First-principles data

Q: What does r2SCAN give for CrPd3Au in C2/c (remark: not the ground state)?
A: The density of states within about 0.2 eV of the Fermi energy is 0.993 states/eV per atom, the electron spin polarization in an energy window around E_F is 59.02 % and the maximum local spin moment is 3.631 μB.

Q: What does HSE06 give for a neutral zinc-site vacancy (V_Zn) (site 4 of 6) in MgZn6O7 in Cm (28-atom cell, μ_i = μ_i(pure element)) (remark: doubtful: it includes the strain energy of another functional's geometry)?
A: The defect formation enthalpy ΔH_f is 6.92 eV.

Q: What does r2SCAN+rVV10 give for YNi4Ga6 in P-6m2?
A: The density of states within about 0.4 eV of the Fermi energy is 0.364 states/eV per atom.

Q: What does HSE06 give for a mercury substitutional on zinc (Hg_Zn) in ScAuZnIn in F-43m (sublattice concentration 1/8)?
A: The density of states within about 0.4 eV of the Fermi energy is 0.284 states/eV per atom.

Task: estimate the HSE06 result for a neutral native copper interstitial (Cu_i) in Cu4MnSe4 in I-42m (calculated in a cell of 36 atoms).
Answer: total spin moment per cell 13.08 μB and maximum local spin moment 4.144 μB

Task: estimate the r2SCAN result for the SnPtO4(100) surface in Cmmm (slab thickness = 6.5 Å).
Answer: ionization energy 6.72 eV

Task: estimate the r2SCAN result for MoNi2Si3 in R3m.
Answer: density of states within about 0.4 eV of the Fermi energy 0.453 states/eV per atom

Q: What does AM05 give for Y substituting for Nb in A15 Nb3Sn in Pm-3n (1 in 24) (remark: doubtful: it includes the strain energy of another functional's geometry)?
A: The substitution energy is 0.89 eV.

Q: What does r2SCAN+D3(BJ) give for SbH4Br in P4/nmm?
A: The VRH shear modulus G is 10.11 GPa, the isotropic Young's modulus in the Voigt–Reuss–Hill (VRH) scheme is 25.96 GPa, the c11 is 32.58 GPa, the c12 is 9.54 GPa, the c13 is 16.41 GPa and the c33 is 31.24 GPa.

Q: What does HSE06 give for the AuAlS2(110) surface in P2/c (slab thickness = 9.4 Å)?
A: The avg. NN distance r_NN is 2.295 Å, the film thickness measured between the outermost atomic centers is 9.412 Å and the minimum atomic pair distance r_min is 2.166 Å.

Task: estimate the TASK result for a scandium substitutional on zirconium (Sc_Zr) in half-Heusler ZrPdGe (sublattice concentration 1/8).
Answer: calculated width of the largest electronic gap close to E_F 0.835 eV and calculated energy separation between the highest filled and lowest empty states 0.000 eV

Task: estimate the LDA result for the Cr2InCl6(11-20) surface in P-31m (slab thickness = 9.3 Å).
Answer: electron affinity 5.56 eV